Simulation summary

With r2SCAN+rVV10, we obtain for a neutral Si atom on P's site in GaP(001)-(2×2), H-covered (one H adsorbed on each dimer, 1.18 nm² slab cell) a mean length of the Si atom's bonds to the host (in the top atomic layer (a covered site)) of 2.41 Å, a mean length of the Si atom's bonds to the host (in the top atomic layer (a threefold site next to one anion)) of 2.37 Å, an average bond distance ⟨r⟩ to the surrounding host atoms for Si in the third atomic plane of 2.41 angstrom, an average Si–host bond length in the fifth layer of 2.37 angstrom, a mean length of the Si atom's bonds to the host (in the seventh atomic layer) of 2.37 Å and a mean nearest-neighbour Si–host distance in the ninth atomic layer of 2.36 angstrom. Calculations on the reaction Si (adatom) + In (top layer) → Si (top layer) + In (adatom) (incorporation of an adatom) on InAs(110) clean surface (1.57 nm² supercell) with r2SCAN+rVV10 yield a mean bond length ⟨d(Si–host)⟩ in the adatom configuration of 2.56 angstrom and a ⟨r⟩ of the Si–host bonds with Si embedded in the topmost layer of 2.51 angstrom.